| crystal | symmetry | functional | remark | highest optical phonon frequency at Γ [cm⁻¹] |
|---|---|---|---|---|
| Ca₂MgNSb | P4/mmm | DFT-PBEsol | without LO-TO splitting | 448 |
| YInGaAlAs₄ | Pm | DFT-PBEsol | without LO-TO splitting | 344 |